{"formula": "TaSr3NaO6", "sg": "R-3c", "xc": "r²SCAN", "atomic volume [Å³ per atom]": 15}
{"formula": "RhCdO3", "sg": "R-3", "xc": "r²SCAN", "volumetric mass density [g/cm³]": 7.23, "energy relative to the most stable decomposition products [meV per atom]": 73, "E_coh per atom [eV atom⁻¹]": 4.01, "density of states at the Fermi level [per eV per atom]": 0.38}
{"formula": "RbYO2", "sg": "R-3m", "xc": "r²SCAN+rVV10", "atomic volume [Å³ per atom]": 17}
{"formula": "NiPtB2O6", "sg": "R-3", "xc": "GGA-PBE", "atomic volume [Å³ per atom]": 9}
{"formula": "Al4CuMn3", "sg": "I4/mmm", "xc": "r²SCAN", "atomic volume [Å³ per atom]": 14}
{"formula": "PdAg2Br6", "sg": "C2/m", "xc": "HSEsol", "atomic volume [Å³ per atom]": 29}
{"formula": "U2CrSrN5", "sg": "Immm", "xc": "r²SCAN", "atomic volume [Å³ per atom]": 13}
{"formula": "KAgO2", "sg": "C2/m", "xc": "r²SCAN+rVV10", "volumetric mass density [g/cm³]": 4.78, "energy relative to the most stable decomposition products [meV per atom]": 11, "E_coh per atom [eV atom⁻¹]": 3.26}
{"formula": "VSc2H6", "sg": "Immm", "xc": "r²SCAN", "atomic volume [Å³ per atom]": 8}
{"formula": "dolomite-type BaTiB2O6", "xc": "r²SCANh", "calculated minimum direct band gap [eV]": 3.91, "volumetric mass density [g/cm³]": 4.20, "energy relative to the most stable decomposition products [meV per atom]": -7}
{"formula": "Fe3KO6", "sg": "C2/m", "xc": "r²SCAN+rVV10", "atomic volume [Å³ per atom]": 14}
{"formula": "Li3Be2B4", "sg": "C2/m", "xc": "GGA-PBE", "volumetric mass density [g/cm³]": 1.55, "energy relative to the most stable decomposition products [meV per atom]": 51, "E_coh per atom [eV atom⁻¹]": 4.25, "density of states at the Fermi level [per eV per atom]": 0.14}
{"formula": "Ni2Li5F12", "sg": "P312", "xc": "r²SCAN+U", "magnetization M [Bohr magnetons per atom]": 0.2}
{"formula": "HfRb2S3", "sg": "C2/m", "xc": "r²SCAN", "atomic volume [Å³ per atom]": 27}
{"formula": "NbCrO4", "sg": "Cmmm", "xc": "r²SCAN", "formation energy from the elements [eV atom⁻¹]": -2.7}
{"formula": "SrGaSiH", "sg": "P-3m1", "xc": "HSE06", "calculated VBM–CBM gap [eV]": 0.7}